DFT results

bare TiN(100) surface, bis(ethylcyclopentadienyl)ruthenium adsorbed on a full inhibitor layer of 1,3-diisopropylimidazol-2-ylidene (bound by IiPr → C9H15N2* + ½ H2; 1.7 per nm²), 1.78 nm² cell
functional: optB88-vdW//r2SCAN+rVV10
remark: not checked against measurements
molecular ΔE_ads (negative for binding): -1.16 eV

clean Ru(0001) surface, tetrakis(dimethylamido)hafnium adsorbed on a full inhibitor layer of phenol (bound by phenol → C6H5O* + ½ H2; 2.5 per nm²), less one molecule per cell,, 1.57 nm² cell
functional: optB88-vdW//r2SCAN+rVV10
remark: not checked against measurements
molecular ΔE_ads (negative for binding): -1.20 eV